First-principles data

crystal & space group & case & theory & remark & lattice thermal conductivity (a) [W/(m K)] & lattice thermal conductivity (b) [W/(m K)] & lattice thermal conductivity (c) [W/(m K)] \\
\hline
Sr6TeSe3S2 & C2/m & at 600 K & r²SCAN+rVV10 & - & 2.3 & 2.7 & 2.3 \\
Bi1 Ca2 Mg1 N1 & P4/mmm & at 300 K & DFT-r2SCAN & metallic, and in good metals electrons carry most of the heat; the lattice part leaves out scattering by electrons, so may be too high & 4.8 & 4.8 & 5.7 \\